Ti3Cu2C2 (space group R-3m)
functional: r2SCAN
B0: 165 GPa

Li4HgCd3S6 (space group No. 101)
functional: r2SCAN+rVV10
B0: 52 GPa